Computed values

r2SCAN meta-GGA gives octalithium stannate (Li₈SnO₆) [R-3] (metal: Li, role: anode) a mean voltage with Li down to 0.05 V of 0.88 V, a capacity for Li down to 0.05 V of 818 mAh/g and a change of volume with Li down to 0.05 V of 83 %.